First-principles data

crystal  space group  method  result
Hf4MgN5  I4/m, #87  r2SCAN meta-GGA  unscreened free-carrier plasma energy ħω_p 6.25 eV; minimum unscreened plasma energy over polarizations 5.31 eV; position of the lowest plasmon resonance 3.04 eV; transparency bandwidth above the plasmon resonance 0.80 eV; Q_LSP (−ε′/ε″) at 633 nm 1.9; fraction of incident sunlight absorbed by an opaque specimen 30 %
Li5ScPd6  Cmmm  r2SCAN meta-GGA  unscreened free-carrier plasma energy ħω_p 5.82 eV; minimum unscreened plasma energy over polarizations 5.15 eV; position of the lowest plasmon resonance 8.57 eV; Q_LSP (−ε′/ε″) at 633 nm 0.31; fraction of incident sunlight absorbed by an opaque specimen 34 %; daylight transmission at 10 nm thickness 25 %
Ga4IrRuSc2  Amm2, #38  r2SCAN meta-GGA  unscreened free-carrier plasma energy ħω_p 4.36 eV; minimum unscreened plasma energy over polarizations 3.81 eV; position of the lowest plasmon resonance 16.43 eV; Q_LSP (−ε′/ε″) at 633 nm 0.14; fraction of incident sunlight absorbed by an opaque specimen 40 %; daylight transmission at 10 nm thickness 30 %
La2Cu3ZnGa4  P-4m2  r2SCAN meta-GGA  unscreened free-carrier plasma energy ħω_p 4.89 eV; minimum unscreened plasma energy over polarizations 4.21 eV; position of the lowest plasmon resonance 13.30 eV; Q_LSP (−ε′/ε″) at 633 nm 0.22; fraction of incident sunlight absorbed by an opaque specimen 38 %; daylight transmission at 10 nm thickness 30 %
IrNb2Ta3  Cmmm, #65  r2SCAN meta-GGA  unscreened free-carrier plasma energy ħω_p 4.87 eV; minimum unscreened plasma energy over polarizations 4.59 eV; position of the lowest plasmon resonance 22.34 eV; Q_LSP (−ε′/ε″) at 633 nm 0.16; fraction of incident sunlight absorbed by an opaque specimen 35 %; daylight transmission at 10 nm thickness 18 %
Co2La3B2N3  I4/mmm, #139  r2SCAN meta-GGA  unscreened free-carrier plasma energy ħω_p 2.47 eV; minimum unscreened plasma energy over polarizations 2.02 eV; position of the lowest plasmon resonance 12.45 eV; fraction of incident sunlight absorbed by an opaque specimen 60 %; daylight transmission at 10 nm thickness 35 %; hyperbolic spectral bandwidth Δ(ħω) 0.00 eV
Pa2CH2  P-3m1  r2SCAN meta-GGA  unscreened free-carrier plasma energy ħω_p 2.64 eV; minimum unscreened plasma energy over polarizations 2.59 eV; position of the lowest plasmon resonance 16.78 eV; fraction of incident sunlight absorbed by an opaque specimen 52 %; daylight transmission at 10 nm thickness 39 %; hyperbolic spectral bandwidth Δ(ħω) 0.00 eV
Sn2PdSc  I4/mmm, #139  r2SCAN meta-GGA  unscreened free-carrier plasma energy ħω_p 5.00 eV; minimum unscreened plasma energy over polarizations 4.18 eV; position of the lowest plasmon resonance 13.77 eV; Q_LSP (−ε′/ε″) at 633 nm 0.54; fraction of incident sunlight absorbed by an opaque specimen 32 %; daylight transmission at 10 nm thickness 21 %